Computed values

Crystal & Symmetry & Method & Calculated band gap [eV] \\
\hline
RbNa2YCl6 & R3 & SOGGA11-X & 8.34 \\